Computed values

r2SCAN run on Zr-Ti-Al compound Zr4TiAl3 (Pmma) finished: average Zr Bader charge = 0.63 e, average Ti Bader charge = 0.40 e, average Al Bader charge = -0.97 e
r2SCAN+rVV10 run on CeAg3Te3 (cerium silver telluride) (R-3) finished: energy above the convex hull = 12 meV per atom, cohesive energy of the solid = 3.73 eV per atom, crystal density = 7.11 g cm⁻³
HSE06 run on CoMnTe (F-43m) finished: theoretical band gap = 0.00 eV
r2SCAN+U+rVV10 shifted to the HSE06 gap run on MnAl2Cl8 (manganese aluminum chloride) (C2/c) finished: refractive index n at 589 nm for polarisation normal to (100) = 1.70, b-axis refractive index at 589 nm = 1.72, refractive index nc at 589 nm = 1.72
HSE06 run on Ra2LuSbO6 (Fm-3m) finished: theoretical smallest valence-to-conduction band separation at the same k-point = 5.00 eV, theoretical band gap with SOC = 4.99 eV, theoretical lowest direct bandgap including spin-orbit interaction = 4.99 eV
r2SCAN run on UVN2 (uranium vanadium nitride) (Pnma) finished: V-site Vzz = -1.85 ×10²¹ V/m², quadrupole asymmetry parameter for vanadium = 0.59, magnitude of the V quadrupole coupling constant = 2.33 MHz, maximum vanadium nuclear quadrupole resonance (NQR) frequency = 0.481 MHz
r2SCAN+rVV10 run on CsCuInCl6 (C2) finished: ΔEf = -1.44 eV per atom
r2SCAN run on Y-Rh-Ir compound Y3Rh2Ir (P-3m1) finished: bare plasma frequency ωpl = 3.78 eV, Fermi velocity vF (rms) = 4.91 ×10⁵ m/s, resistivity–mean free path product (ρλ) = 18.5 ×10⁻¹⁶ Ω m², minimum plasma energy ħω_p = 3.78 eV, Drude plasma energy (maximum over directions) = 3.79 eV, ρ × λ (best axis) = 18.4 ×10⁻¹⁶ Ω m²
r2SCAN+U run on Ca3Mn2O7 (calcium manganese oxide) (Cmcm) finished: density of states effective mass for electrons = 1.5 mₑ, effective density of states in the conduction band at 300 K = 4.8e+19 per cm³, energy distance to the next-lowest conduction band with the same spin orientation = 0.00 eV, hole effective mass mp* = 4.7 mₑ, hole DOS mass mdh = 7.0 mₑ, effective density of states in the valence band at 300 K = 4.6e+20 per cm³
r2SCAN run on CaBi2F11 (calcium bismuth fluoride) (Ibam) finished: magnitude of the Bi quadrupole coupling constant = 244 MHz, maximum bismuth nuclear quadrupole resonance (NQR) frequency = 40.5 MHz
r2SCAN run on PdAuBi (Cmcm) finished: real part of the dielectric constant at a wavelength of 633 nm = -8.4, imaginary part of the dielectric function at 633 nm = 31
r2SCAN run on Nb-Rh-Pt compound Nb2RhPt9 (P4/mmm) finished: mean Bader basin volume V_Bader of Nb = 11.5 Å^3, mean Bader basin volume V_Bader of Rh = 14.2 Å^3, mean Bader basin volume V_Bader of Pt = 16.4 Å^3